Calculations on Na2 Nb1 Se3 in P-31m (bands: r2scan, kelvin: 600) with r²SCAN+DMFT on the frontier bands at 600 K yield a z component of the instantaneous local moment in frontier-band DMFT of 1.02 Bohr magnetons.

With r²SCAN+DMFT on the frontier bands at 600 K with U = 4.1 eV and J = 0.47 eV, we obtain for O21 Sr7 Ta4 V2 in R32 (u: 4.1, j: 0.47, bands: r2scan, kelvin: 600) a z component of the instantaneous local moment in frontier-band DMFT of 1 Bohr magnetons.

Calculations on Ni2AlO4 in Fd-3m (bands: r2scan, kelvin: 600) with r²SCAN+DMFT on the frontier bands at 600 K yield a z component of the instantaneous local moment in frontier-band DMFT of 1.77 Bohr magnetons.

Calculations on Li1 O2 Ti1 in C2/m (bands: r2scan, kelvin: 600) with r²SCAN+DMFT on the frontier bands at 600 K yield a z component of the instantaneous local moment in frontier-band DMFT of 0.99 Bohr magnetons.